optB88-vdW//rev-vdW-DF2 run on the reaction CH2CHCH* → CH2CHC* + H* on Ru(0001) (remark: the same calculation in rev-vdW-DF2 missed its lab check) finished: activation barrier from the adsorbed reactant = 0.25 eV
rev-vdW-DF2 run on SiBr3CH3* → SiBr3* + CH3* on Si-terminated tetragonal WSi2(112) (remark: this method missed its lab check) finished: activation barrier from the adsorbed reactant = 1.46 eV, energy of the transition state relative to the gas-phase reactant = 0.94 eV
r2SCAN+rVV10//rev-vdW-DF2 run on the reaction MoOF* → MoF* + O* on Mo(110) (remark: the same calculation in rev-vdW-DF2 missed its lab check) finished: activation barrier from the adsorbed reactant = 0.67 eV
RPBE//rev-vdW-DF2 run on elementary step HCO* → CO* + H* at the Al/Rh-terminated (110) surface of RhAl finished: activation barrier from the adsorbed reactant = 0.70 eV
rev-vdW-DF2 run on elementary step CuO(acac)* → O* + Cu(acac)* over Cu(111), acac: acetylacetonate (remark: this method missed its lab check; the saddle has no imaginary mode on a rigid slab) finished: activation barrier from the adsorbed reactant = 0.46 eV
RPBE//rev-vdW-DF2 run on SiF3* → SiF2* + F* on W(110) finished: activation barrier from the adsorbed reactant = 0.60 eV
rev-vdW-DF2 run on CF3CCHC(CF3)O* → CF3CCHC(CF2)O* + F* on the Al-terminated θ-CuAl2(001) surface (remark: this method missed its lab check; the surface itself rearranges) finished: activation barrier from the adsorbed reactant = 0.35 eV
optB88-vdW//rev-vdW-DF2 run on decomposition of surface-bound SiHOC(CH3)(CHC(CH3)(O)) to adsorbed acetylacetonate and adsorbed SiH on rhodium (211), acac: acetylacetonate (remark: the same calculation in rev-vdW-DF2 missed its lab check; a bond is so stretched that an adsorbate may be little more than its pieces) finished: activation barrier from the adsorbed reactant = 0.25 eV
optB88-vdW//rev-vdW-DF2 run on *Al(N(CH3)2)(acac) → *Al(acac) + *N(CH3)2 over Al3Sc(111) (Al/Sc termination, acac = acetylacetonate), acac: acetylacetonate (remark: the same calculation in rev-vdW-DF2 missed its lab check) finished: activation barrier from the adsorbed reactant = 1.09 eV
RPBE//rev-vdW-DF2 run on Mo(NH3)F5* → MoF5* + NH3* on the Mo/N-terminated β-Mo2N(001) surface (remark: the top lies below the separated reactants or products) finished: activation barrier from the adsorbed reactant = -0.30 eV
rev-vdW-DF2 run on dissociation step cyclo[C(CH2CH3)(SiI2)CHCHCHCH]_ads → CpEt_ads + SiI2_ads on the NiSi(111) slab with Ni and Si in its terminating layer (remark: this method missed its lab check) finished: activation barrier from the adsorbed reactant = 0.54 eV
r2SCAN+rVV10//rev-vdW-DF2 run on elementary step SiHBr* + * → SiBr* + H* on NbSi2(10-12) with Si termination (remark: the same calculation in rev-vdW-DF2 missed its lab check) finished: activation barrier from the adsorbed reactant = 0.02 eV